Calculated properties

## tetragonal IrCoV₂Si₂ (P4̄m2)
SevenNet-0 (machine-learned potential) results
lowest ω_opt(Γ) (< 0 if imaginary): 57.55 cm⁻¹

## rhombohedral TaLaPb₂O₆ (R3̄)
SOGGA results
lowest ω_opt(Γ) (< 0 if imaginary): 58.31 cm⁻¹

## trigonal Cd₃Ti₉CN₂ (P3̄m1)
MACE-MPA-0 (machine-learned potential) results
lowest ω_opt(Γ) (< 0 if imaginary): 87.88 cm⁻¹

## SiO2 (Ia-3d), +1.5% biaxial strain in the (111) plane, other dimensions held
PBEsol results
lowest ω_opt(Γ) (< 0 if imaginary): 51.45 cm⁻¹
average high-frequency dielectric constant: 2.046
mean long-wavelength refractive index: 1.430
optical anisotropy Δn (n_e − n_o): -0.004
experiment: unstrained SiO2 (amorphous): refractive index = 1.46 (infrared); unstrained SiO2 (quartz, P3121): size of the birefringence = 0.009 (amethyst quartz); unstrained SiO2 (α-quartz, P3121): electronic permittivity = 2.4

## orthorhombic Ga₂Cu₃Pt₃ (Pmmm)
PBEsol results
lowest ω_opt(Γ) (< 0 if imaginary): 68.57 cm⁻¹

## tetragonal Au₂NiPd₃ (P4/mmm)
EAM (force field) results
lowest ω_opt(Γ) (< 0 if imaginary): 53.14 cm⁻¹

## tetragonal MgNaSb (P4/nmm)
PBEsol results
lowest ω_opt(Γ) (< 0 if imaginary): 73.91 cm⁻¹

## rhombohedral NiPtCa₂O₆ (R3̄)
PET-OMat-S (machine-learned potential) results
lowest ω_opt(Γ) (< 0 if imaginary): -35.28 cm⁻¹

## cubic PdZr₃ (Pm3̄n)
SevenNet-0 (machine-learned potential) results
lowest ω_opt(Γ) (< 0 if imaginary): 36.82 cm⁻¹

## orthorhombic GaIn₂N₃ (Immm)
PET-MAD-S 1.6 (machine-learned potential) results
lowest ω_opt(Γ) (< 0 if imaginary): -162.2 cm⁻¹

## cubic AlBi₃O (Pm3̄m)
LDA results
lowest ω_opt(Γ) (< 0 if imaginary): -62.27 cm⁻¹

## orthorhombic Co₄Ir₃ (Imm2)
SevenNet-0 (machine-learned potential) results
remark: not the ground state
lowest ω_opt(Γ) (< 0 if imaginary): 49.01 cm⁻¹